First-principles data

PET-MAD corrected by r²SCAN, by classical dynamics gives NaCl-type NaH (element: H, temperature: 600, vacancies: 2) (remark: an upper limit) a log10 of H's tracer diffusion coefficient (or its upper limit) at 600 K with 2% of its sites empty, in dynamics under a potential corrected by DFT of -6.89 cm²/s and a log ionic conductivity of H (or its upper limit) at 600 K with 2% of its sites empty of -1.71 log₁₀ of S/cm.
PET-MAD corrected by r²SCAN, by classical dynamics predicts that RbCaH$_{3}$ (space group Pm$\bar{3}$m) (element: H, temperature: 600, vacancies: 2) (remark: an upper limit) has a log10 of H's tracer diffusion coefficient (or its upper limit) at 600 K with 2% of its sites empty, in dynamics under a potential corrected by DFT of -6.97 cm²/s and a log ionic conductivity of H (or its upper limit) at 600 K with 2% of its sites empty of -1.90 log₁₀ of S/cm.
PET-MAD corrected by r²SCAN, by classical dynamics predicts that inverse perovskite LiSrH$_{3}$ (space group Pm$\bar{3}$m) (element: H, temperature: 600, vacancies: 2) has a log10 of H's tracer diffusion coefficient (or its upper limit) at 600 K with 2% of its sites empty, in dynamics under a potential corrected by DFT of -6.39 cm²/s, a log ionic conductivity of H (or its upper limit) at 600 K with 2% of its sites empty of -1.04 log₁₀ of S/cm and an activation energy of H's diffusion with 2% of its sites empty, in dynamics under a potential corrected by DFT of 0.35 eV.
PET-MAD corrected by r²SCAN, by classical dynamics predicts that RbNa$_{2}$BaH$_{5}$ (space group Amm2) (element: H, temperature: 600, vacancies: 2) has a log10 of H's tracer diffusion coefficient (or its upper limit) at 600 K with 2% of its sites empty, in dynamics under a potential corrected by DFT of -5.39 cm²/s, a log ionic conductivity of H (or its upper limit) at 600 K with 2% of its sites empty of -0.21 log₁₀ of S/cm and an activation energy of H's diffusion with 2% of its sites empty, in dynamics under a potential corrected by DFT of 0.36 eV.
PET-MAD corrected by r²SCAN, by classical dynamics gives Cs$_{3}$ZnH$_{5}$ (space group I4/mcm) (remark: an upper limit) a log10 of H's tracer diffusion coefficient (or its upper limit) at 600 K with 2% of its sites empty, in dynamics under a potential corrected by DFT of -7.92 cm²/s and a log ionic conductivity of H (or its upper limit) at 600 K with 2% of its sites empty of -3.11 log₁₀ of S/cm.